Calculated properties

Crystal & Space group & Case & Functional & Remark & Result \\
\hline
Zr5Al2C3(0001) & R-3m & - & r2SCAN & on the Zr side of (0001), nearest to Zr & ΔE‡_diss from H2(g) (r²SCAN) 0.123 eV \\
Sr5YO6(001) & C2/m & - & r2SCAN & on (001), nearest to O and Sr & ΔE‡_diss from H2(g) (r²SCAN) 0.19 eV; r2SCAN transition-state energy for H2 dissociation 0.19 eV \\
LaYO2(01-12) & R-3m & - & the study of a molecule's splitting in DFT (r²SCAN, on a path from the gas that only a learned potential relaxed) & on (01−12) & ΔE‡_diss from H2(g) (r²SCAN) 0 eV \\
BaMg2GaSi(112) & I4mm & - & r2SCAN & on the Si side of (112), next to Ba and Mg & ΔE‡_diss from H2(g) (r²SCAN) 0.261 eV; Ea(H2* dissociation, r2SCAN) 0.34 eV; r2SCAN transition-state energy for H2 dissociation 0.26 eV \\
Ti3Zn3C & Fd-3m & (110) surface & the study of a molecule's splitting in DFT (r²SCAN, on a path from the gas that only a learned potential relaxed) & on (110) & ΔE‡_diss from H2(g) (r²SCAN) 0 eV \\
Sc4ZrO(31-2) & C2/m & - & the study of a molecule's splitting in DFT (r²SCAN, on a path from the gas that only a learned potential relaxed) & on (31−2) & ΔE‡_diss from H2(g) (r²SCAN) 0 eV \\
ScMgGa2 & Amm2 & (001) surface & r2SCAN & on the Sc side of (001), next to Sc & ΔE‡_diss from H2(g) (r²SCAN) 0.244 eV; Ea(H2* dissociation, r2SCAN) 0.44 eV; r2SCAN transition-state energy for H2 dissociation 0.24 eV \\
Gd3GaO(100) & Pnma & - & r2SCAN & on (100), nearest to Gd & ΔE‡_diss from H2(g) (r²SCAN) 0.015 eV \\
Zn3Te2Se(010) & Cc & - & r2SCAN & on (010), nearest to Te and Zn & ΔE‡_diss from H2(g) (r²SCAN) 1.145 eV; r2SCAN final-state (FS) energy of H2 split into neighbouring adsorbates 1.06 eV; r2SCAN transition-state energy for H2 dissociation 1.14 eV \\
Y7Rh3(10-10) & P6_3mc & - & the study of a molecule's splitting in DFT (r²SCAN, on a path from the gas that only a learned potential relaxed) & on (10−10) & ΔE‡_diss from H2(g) (r²SCAN) 0 eV \\
Zr5Ge3(0001) & P6_3/mcm & - & r2SCAN & on the ZrGe side of (0001), with the saddle 0.21 eV below the gas & ΔE‡_diss from H2(g) (r²SCAN) 0 eV \\
GaAlBi2 & I-42d & (110) surface & r2SCAN & on (110), next to Al and Bi & ΔE‡_diss from H2(g) (r²SCAN) 0.93 eV; r2SCAN final-state (FS) energy of H2 split into neighbouring adsorbates 0.26 eV; r2SCAN transition-state energy for H2 dissociation 0.93 eV \\
TiV2N(010) & C222_1 & - & the study of a molecule's splitting in DFT (r²SCAN, on a path from the gas that only a learned potential relaxed) & on the V2N side of (010) & ΔE‡_diss from H2(g) (r²SCAN) 0 eV \\
CaMg2Sb2(0001) & P-3m1 & - & r2SCAN & on (0001), next to Mg and Sb & ΔE‡_diss from H2(g) (r²SCAN) 1.827 eV; r2SCAN transition-state energy for H2 dissociation 1.83 eV; r2SCAN final-state (FS) energy of H2 split into neighbouring adsorbates 1.19 eV \\
Mg2Pd5Cu & Pbam & (201) surface & r2SCAN & on (201), with the saddle 0.37 eV below the gas & ΔE‡_diss from H2(g) (r²SCAN) 0 eV \\
PrIr2Zn4(110) & P4_2/mnm & - & r2SCAN & on (110), nearest to Ir & ΔE‡_diss from H2(g) (r²SCAN) 0.074 eV \\